Task: estimate the PBE0-D3(BJ)//ωB97X-D3(BJ) result for the gas-phase ion-pair formation e⁻ + MoClBr3 → MoClBr2⁺ + Br⁻ + e⁻ (remark: not checked against measurements).
Answer: 0 K thermochemical limit for the reaction 8.36 eV

Task: estimate the rev-vdW-DF2 result for CHNH on a tetragonal MoSi2(110) surface terminated by both Mo and Si atoms (remark: this method missed its lab check).
Answer: ΔEf (vs. CH4(g), NH3(g), H2(g)) 0.41 eV

Q: What does PBE0-D3(BJ)//ωB97X-D3(BJ) give for the reaction SiCl3(OH)(g) → SiCl3(g) + OH(g) (remark: not checked against measurements)?
A: The bond cleavage energy at 0 K is 5.27 eV.

Task: estimate the DFT-r2SCAN result for a free-standing 0.78 nm thick (111) film of RuAl (Pm-3m) (9 atomic layers, both faces Al-terminated, with 6.5 F atoms/nm² adsorbed in an ordered layer on the top face, 300 K, current along [10-1]) (remark: not checked against measurements).
Answer: conductance per unit width in the ballistic limit (Fermi energy shifted by -0.2 eV) 5.88 G₀/nm, conductance per unit width in the ballistic limit (Fermi energy shifted by -0.1 eV) 5.25 G₀/nm, conductance per unit width in the ballistic limit (Fermi energy shifted by +0.1 eV) 5.86 G₀/nm and conductance per unit width in the ballistic limit (Fermi energy shifted by +0.2 eV) 5.71 G₀/nm

Q: What does DFT-HSE06 give for the (311) twinning boundary in the β polymorph of Ga2O3 (remark: not checked against measurements; a lower structure may exist)?
A: The σGB (grain boundary energy) is 1.387 J/m^2.

Q: What does DFT-PBEsol give for TaNiP2 (Pnma) (geometry optimized at the r²SCAN level, axis convention b < a < c)?
A: The vF (Fermi-surface average) is 4.06 ×10⁵ m/s.

Q: What does PBE0-D3(BJ)//ωB97X-D3(BJ) give for SiH(NCO)⁺ formation from gas-phase SiH2(NCO) (e⁻ + SiH2(NCO) → SiH(NCO)⁺ + H + 2e⁻) (remark: not checked against measurements)?
A: The 0 K thermochemical limit for the reaction is 11.28 eV.

Q: What does LC-ωPBE-D3(BJ)/SMD//B3LYP-D4 give for the HF-aided reaction of liquid water with SiH2(SiH3)-Br (a cluster model of silicon after a halogen etch) that breaks the Si-Br bond (plus 3 explicit H2O, etchant conc. 1 M, proceeding associatively) (remark: this method missed its lab check; no saddle was found, so a constrained structure stands in for it)?
A: The Gibbs free energy of the first transition state (Si-O bond formation) relative to the separated reactants at 25 °C is 31.6 kJ mol⁻¹.

Task: estimate the harmonic transition-state theory on RPBE//rev-vdW-DF2 result for the reaction Rh(Cp)* + O* → Rh* + cyclo[CH(O)CHCHCHCH]* on Rh(211) (remark: the saddle is only one stage's, and another may be higher; a much lower path may exist; DFT didn't follow the whole path).
Answer: log10(kf/s⁻¹) at 200 °C, per site at unit coverages -12.5, log10(kf/s⁻¹) at 300 °C, per site at unit coverages -8.0, log10(kf/s⁻¹) at 400 °C, per site at unit coverages -4.9 and common logarithm of the rate constant of the back reaction in s⁻¹ per site, at 300 °C and unit coverages 2.2

Q: What does PBEsol ΔSCF on r²SCAN+rVV10 geometries give for a Si atom (in C6H16NSi; bonded to 2 H and N, and to O of the surface) of reacted SiH3(NiPr2) (split into C6H16NSi (on Al and O) and H (on Al)) on clean α-Al2O3(0001) (coverage 0.73 × 10¹⁴ cm⁻²) (remark: its lab check passed, but had no case like this; other products may be lower)?
A: The Si 2p3/2 XPS peak position on a binding-energy scale zeroed at the adsorbate-free surface's vacuum level and calibrated with one measured line is 106.95 eV.

Q: What does DFT-PBEsol give for fluorite-type CoSi2 (remark: not checked against measurements)?
A: The squared intraband plasma frequency in energy units, ħ²ω_p² is 41.8 eV².

Task: estimate the ωB97M-V//ωB97X-D3(BJ) result for H atom loss from gas-phase AlH2I⁻ to give AlHI⁻ (remark: not checked against measurements).
Answer: ΔE_diss(0 K) 2.37 eV

Q: What does HSE06 ΔSCF on r²SCAN geometries give for an O atom (neighbours Ga at 1.81 Å (which has 4 O), Zn at 1.93 Å (5 O), Zn at 2.01 Å (3 O); 2.6 Å from the defect) at interstitial H (charge -1; as H on metal; nearest metals Zn at 1.6 Å, Zn at 1.8 Å, Ga at 2.6 Å, Zn at 2.7 Å and In at 3.2 Å) in InGaZnO4 with an amorphous structure (remark: not checked against measurements; a learned potential made the glass; usually not the lowest form at this charge; without the cell's charged background, about 0.2 eV higher per unit of positive charge)?
A: The core-electron binding energy shift ΔCEBE of O 1s from the O mean in the defect-free film is -0.81 eV.

Task: estimate the r²SCAN+rVV10 result for 1T-SnS2 monolayer, free-standing, with adjacent upper-face and lower-face S vacancies at minimum separation and one Cr atom (at its adsorption site).
Answer: Bader effective charge of Cr, positive for electron loss 0.93 e, closest Cr–S distance 2.29 angstrom and closest Cr–Sn distance 2.55 angstrom

Q: What does ωB97M-V without VV10//ωB97X-D3(BJ) give for gaseous Cu(nacnac)(NH3) (name: ammine(N,N'-dimethyl-2,4-pentanediiminato)copper)?
A: The permanent dipole moment is 4.72 D.

Q: What does ωB97M-V/SMD//B3LYP-D4 give for aqueous SiH(OH)-SiH2 in the ring SiH(OH)(SiH2)4 (before the bond indicated by the dash is attacked)?
A: The WBI of the Si–Si bond to the leaving group is 0.95, the q_IAO(central Si) is 0.72 e, the leaving Si atom charge (IAO) is 0.17 e, the energy of the highest occupied molecular orbital is -8.908 eV and the lowest unoccupied molecular orbital (LUMO) energy (state may be diffuse) is 0.419 eV.

Task: estimate the r²SCAN+rVV10 result for P42/nmc-phase ZrO2 with 6.25% Al and 6.25% Sc cation substitution, compensated by vacancies on 3.12% of the O sites (relaxed lattice parameters and positions (zero stress), one Zr28Al2Sc2O62 SQS, no configurational averaging) (remark: the tetragonal cell is distorted, and is tetragonal only on average).
Answer: Z*(Al), mean 3.16 e, Z*(Zr), mean 5.34 e, Z*(Sc), mean 3.92 e and Z*(O), mean -2.64 e

Task: estimate the ωB97M-V with measured sublimation enthalpies result for the reaction Ru(C6H6)(chd)(g) + 2 H2(g) → Ru(s) + C6H6(g) + 3 C2H4(g) (chd: 1,3-cyclohexadiene) (remark: this method missed its lab check).
Answer: reaction enthalpy at 298 K -0.72 eV

Q: What does DD-r²SCAN give for the C_Al defect in AlN (energetically preferred configuration in each charge state) (remark: not checked against measurements)?
A: The relaxation volume ΔV_rel of the 0 charge state is -6.3 Å^3, the biaxial strain coefficient of the formation energy, (001) plane, tensile strain positive, charge state q = 0 is 63 meV/%, the strain derivative of the defect formation energy for uniaxial stress along [100] (tensile strain positive), charge state 0, minimum over defect orientations is -23 meV/% and the dE_f/dε for uniaxial stress ∥ [100] (ε > 0 in tension, q = 0, max. over orientations) is 113 meV/%.

Task: estimate the CCSD(T)//ωB97X-D3(BJ) result for the PtBr3 + Br⁺ + 2e⁻ channel in the electron ionization of gas-phase PtBr4 (remark: not checked against measurements; a ground state's spin is unsure).
Answer: 0 K thermochemical limit for the reaction 13.08 eV

Q: What does PBE0-D3(BJ)//ωB97X-D3(BJ) give for the gas-phase reaction HfCpCl3 + Si(NH2)3 → HfCpCl2 + SiCl(NH2)3 (second reactant: a molecular model of a K centre, which is a threefold Si with an unpaired electron; surface modeled: silicon nitride) (remark: not checked against measurements; the saddle lies below the separated products; another of the model's groups binds in the highest saddle, which may lie too low; a far lower saddle may exist; strong spin-orbit coupling is left out)?
A: The activation enthalpy ΔH‡ at 298 K for the doublet pathway from isolated reactants is -9.5 kJ mol⁻¹.

Task: estimate the r²SCAN + transition-state theory with r²SCAN vibrations result for Al3Zr (I4/mmm) (D0_23 structure, 0.2 at.% excess Al) (remark: this method missed its lab check on diffusion in compounds; a lower path may exist).
Answer: in-plane (basal) diffusion activation energy Q of Al at 300 °C (net atomic transport, not tracer) 2.37 eV, lg(D⊥c/(cm²/s)) of Al, net-transport non-tracer diffusivity, T = 100 °C -33.6, lg(D⊥c/(cm²/s)) of Al, net-transport non-tracer diffusivity, T = 300 °C -22.4, lg(D⊥c/(cm²/s)) of Al, net-transport non-tracer diffusivity, T = 400 °C -19.3, pre-exponential factor of the net-transport (non-tracer) diffusion coefficient of Al in the basal plane 0.03 cm²/s and Va of basal-plane D_Al (net-transport diffusivity, not tracer) -0.05 atomic volumes

Q: What does ωB97X-D3(BJ) give for gaseous SiBr(OMe)⁻ (doublet, anion of: bromo(methoxo)silicon)?
A: The zero-point vibrational energy (ZPVE) is 1.162 eV, the harmonic frequency of the softest vibrational mode is 91 cm-1 and the highest harmonic vibrational frequency is 3071 cm-1.

Q: What does scalar-relativistic r²SCAN give for a pair of neutral P and Ca atoms in vacuum (lowest state found, a positive value means Ca is the positive end of the dipole)?
A: The electric dipole moment at an internuclear distance of 1.6 Å is 2.74 D, the electric dipole moment at an internuclear distance of 1.8 Å is 5.88 D, the electric dipole moment at an internuclear distance of 2 Å is 7.91 D and the electric dipole moment at an internuclear distance of 2.2 Å is 6.87 D.